Calculated properties

According to r2SCAN+rVV10, the reaction B-C + H2O → B-OH + H-C of one molecule with one B-C bond in amorphous SiBCN containing 8 atomic percent hydrogen (modeled as Si28B24N54C8H10) (at one 1.55 Å bond picked as typical, with the attacked B bonded to 2 N and 1 C, and the leaving C to 2 B and 2 Si at angles of 99°, 111° and 118° to the bond, with the molecule beside it, before it reacts) (remark: the glass is a bond-switching model) has a QTAIM charge of the attacked B center of 2.20 e, a Bader charge of the leaving carbon of -2.73 e, an AIM charge on the oxygen atom from the reactant molecule of -1.26 e and a Bader charge of the transferred hydrogen of 0.62 e.